Calculated properties

Experimentally, TiCu (amorphous) has a density of 6.25 g/cm³. According to DFT (PBEsol), CsCl-type TiCu (atoms initially in the CsCl-type arrangement) has a theoretical density of 6.631 g/cm³, an average nearest-neighbor distance of 2.627 Å, a lattice constant a of 3.033 Å and a minimum pair distance r_min around Cu sites of 2.627 Å.